DFT results

At the DFT (r2SCAN) level, LiLaTl2 (Fm-3m) shows a Tl 6p electron count per atom (filled states) of 2.0 and a mean energy of the filled thallium 6p states measured from the Fermi level of -1.62 eV.
At the DFT (r2SCAN) level, Sc2CrB6 (scandium chromium boride) (Pbam, no. 55) shows a real permittivity ε′ at 633 nm of 6.6 and an ε″(633 nm) of 16.
According to DFT (r2SCAN), MgAgZn2 intermetallic (Pmmn, no. 59) has a 11 component of the elastic stiffness tensor in Voigt notation of 153 GPa, a 12 component of the elastic stiffness tensor in Voigt notation of 52.4 GPa, a 13 component of the elastic stiffness tensor in Voigt notation of 61.4 GPa, a 22 component of the elastic stiffness tensor in Voigt notation of 132 GPa, a 23 component of the elastic stiffness tensor in Voigt notation of 54.8 GPa and a 33 component of the elastic stiffness tensor in Voigt notation of 94.7 GPa.
According to hybrid DFT (HSE06), Ba3Al3P5 (R-3c) has a calculated electronic band gap of 2.12 eV.
According to hybrid DFT (HSE06), cryolite-type Na3CrF6 has a calculated electronic band gap of 5.99 eV.
At the r²SCAN+rVV10 level, Fr4ICl3 (Cmmm) shows an I 5p electron count per atom (filled states) of 5.7, a DOS-weighted average of E − E_VBM over occupied I 5p states of -0.20 eV, a Cl 3p electron count per atom (filled states) of 5.8 and a DOS-weighted average of E − E_VBM over occupied Cl 3p states of -0.90 eV.
According to DFT (r2SCAN), W3Rh3Pt2 intermetallic (Pmmm, no. 47) has a Fermi-level DOS including spin-orbit effects of 0.60 per eV per atom and a SOC-corrected cohesive energy of 6.30 eV/atom.
At the r²SCAN+rVV10 shifted to the HSE06 gap level, C11H12O5 (P-1, no. 2) shows a 589 nm refractive index along an indicatrix axis inclined at 28° to b of 1.59, a refractive index at 38° from [001] at a wavelength of 589 nm of 1.63 and an index of refraction at 51° to the a-axis for a wavelength of 589 nm of 1.68.